Calculated properties

PBE run on rock salt thallium monobromide (No. 225), H_i^{0} center, 32-atom supercell finished: net spin moment of the cell = 1 μB
PBE run on BiFeO2S (No. 99), Fe_Bi^{0} center, 30-atom supercell finished: net spin moment of the cell = 5 μB, largest spin moment on one atom = 3.572 μB
PBE run on ordered Sn1.5Ge1.5N4 (No. 5), Al_Ge center (site 1 of 2), 1/6 substitution finished: net spin moment of the cell = 1 μB, largest spin moment on one atom = 0.146 μB
LDA run on silicon(IV) oxide (No. 5), Al_Si center (site 2 of 4), doped with 12.5% aluminum finished: net spin moment of the cell = 1 μB, largest spin moment on one atom = 0.117 μB
PBE run on TiVAl2O6 (No. 148), Al_V^{0} center, 40-atom supercell finished: net spin moment of the cell = 10 μB, largest spin moment on one atom = 1.782 μB
PBE run on InAlPAs (R3m), Ge substituting for P (next to 1 Al and 3 In), 1 in 8 (remark: doubtful: the moment doesn't fit the electron count, so bands are partly filled on this k-mesh) finished: net spin moment of the cell = 0.527 μB, largest spin moment on one atom = 0.046 μB
MS2 run on Ga2AlP3 (No. 156), V_Al^{0} center (site 2 of 2), 48-atom supercell finished: net spin moment of the cell = 1.07 μB, largest spin moment on one atom = 0.215 μB
PBE+D3 run on rhombohedral lanthanum oxide fluoride (No. 166), Cu_i^{0} center, 24-atom supercell finished: net spin moment of the cell = 1 μB, largest spin moment on one atom = 0.214 μB
PBE run on ordered Ge2.5Si0.5N4 (No. 82), V_N^{0} center (next to 2 Ge and 1 Si), 28-atom supercell (remark: doubtful: the moment doesn't fit the electron count, so bands are partly filled on this k-mesh) finished: net spin moment of the cell = 0.811 μB, largest spin moment on one atom = 0.230 μB
LDA run on cubic titanium diphosphate (No. 205), Ge_P center, 1/8 substitution finished: net spin moment of the cell = 1 μB, largest spin moment on one atom = 0.081 μB
PBE run on Zn2PBr (No. 160), Si_P center, ε_biaxial = +1%, strain plane (0001) in the ordered-cell basis, doping level 1/7 (remark: doubtful: the moment doesn't fit the electron count, so bands are partly filled on this k-mesh) finished: net spin moment of the cell = 0.555 μB, largest spin moment on one atom = 0.054 μB
LDA run on ordered Ge0.5Si2.5N4 (No. 6), V_N^{0} center (site 8 of 8), 28-atom supercell (remark: doubtful) finished: net spin moment of the cell = 0.458 μB, largest spin moment on one atom = 0.201 μB
rev-vdW-DF2 run on WMo2S4Se2 (No. 156), Mo_Se^{0} center (next to 3 Mo), 36-atom supercell finished: net spin moment of the cell = 2 μB, largest spin moment on one atom = 1.615 μB
revPBE run on ordered Sn0.2Si0.8C (No. 156), V_Si^{0} center (site 2 of 4), 30-atom supercell (remark: doubtful: the moment doesn't fit the electron count, so bands are partly filled on this k-mesh) finished: net spin moment of the cell = 1.407 μB, largest spin moment on one atom = 0.191 μB
r2SCAN+rVV10 run on dichromium pentafluoride (No. 15), V_Cr^{0} center (6-fold site), 28-atom supercell finished: net spin moment of the cell = 22 μB, largest spin moment on one atom = 2.506 μB
r2SCAN run on BaSr2Ti3O9 (No. 123), V_Ti^{0} center (site 1 of 2), 30-atom supercell finished: net spin moment of the cell = 3.961 μB
LDA run on Al3PAs2 (P3m1), neutral As vacancy (site 1 of 2), 54-atom cell (remark: doubtful: the moment doesn't fit the electron count, so bands are partly filled on this k-mesh) finished: net spin moment of the cell = 0.772 μB, largest spin moment on one atom = 0.045 μB
TPSS run on RuAl2 (No. 139), Ag_Ru center, 1-in-9 doping, with -0.5% equibiaxial strain parallel to (001) (remark: doubtful: the moment doesn't fit the electron count, so bands are partly filled on this k-mesh) finished: net spin moment of the cell = 0.502 μB, largest spin moment on one atom = 0.072 μB
PBE run on β-carborundum, In_Si center, 1/16 substitution (remark: doubtful) finished: net spin moment of the cell = 0.341 μB, largest spin moment on one atom = 0.028 μB
PBEsol run on VFeN2 (No. 115), Cr_V center, 1/8 substitution (remark: doubtful) finished: net spin moment of the cell = 3.575 μB
r2SCAN+D3(BJ) run on Al3BN4 (Cmc21), neutral B vacancy, 32-atom cell finished: net spin moment of the cell = 3 μB, largest spin moment on one atom = 0.440 μB
LDA run on Cd2HgZnSe4 (P1), Cu substituting for Hg, 1 in 4 (remark: doubtful) finished: net spin moment of the cell = 0.001 μB, largest spin moment on one atom = 0.000 μB
r2SCAN+rVV10 run on ordered CuAl0.5Ga0.5S2 (No. 82), Cu_Al^{0} center, 32-atom supercell (remark: doubtful: the moment doesn't fit the electron count, so bands are partly filled on this k-mesh) finished: net spin moment of the cell = 0.591 μB, largest spin moment on one atom = 0.070 μB
PBEsol run on MgCdZnO3 (No. 156), Cu_Zn center, 1/4 substitution finished: net spin moment of the cell = 0.999 μB, largest spin moment on one atom = 0.569 μB
PBE run on Ti3MnO8 (No. 186), Mn_Ti^{0} center, 24-atom supercell finished: net spin moment of the cell = 9 μB, largest spin moment on one atom = 2.769 μB
r2SCAN run on Ga5AlAs6 (No. 156), V_Ga^{0} center (site 2 of 5), 36-atom supercell (remark: doubtful: the moment doesn't fit the electron count, so bands are partly filled on this k-mesh) finished: net spin moment of the cell = 1.667 μB, largest spin moment on one atom = 0.170 μB
r2SCAN+rVV10 run on ordered CuIn0.5Ga0.5O2 (No. 187), Cu_In^{0} center, 48-atom supercell finished: net spin moment of the cell = 2 μB, largest spin moment on one atom = 0.865 μB
LDA run on K2GeF6 (P-3), neutral F interstitial, 27-atom cell finished: net spin moment of the cell = 1 μB, largest spin moment on one atom = 0.589 μB
LDA run on ordered AlP0.2As0.6Sb0.2 (No. 160), V_Al^{0} center (next to 4 As), 40-atom supercell (remark: doubtful: the moment doesn't fit the electron count, so bands are partly filled on this k-mesh) finished: net spin moment of the cell = 0.731 μB, largest spin moment on one atom = 0.151 μB
PBEsol run on ordered Sc0.5In0.5N (No. 166), Pb_In center, biaxial ε∥ = -2% in (0001) ({111} in cubic indices), 1/7 substitution (remark: doubtful) finished: net spin moment of the cell = 0.139 μB, largest spin moment on one atom = 0.031 μB
PBEsol run on alpha-Sr2VO4 (I4/mmm), neutral V vacancy, 35-atom cell finished: net spin moment of the cell = 0.000 μB, largest spin moment on one atom = 0.000 μB
r2SCAN run on c-trihafnium tetranitride, N_i^{0} center, 28-atom supercell finished: net spin moment of the cell = 1 μB, largest spin moment on one atom = 0.244 μB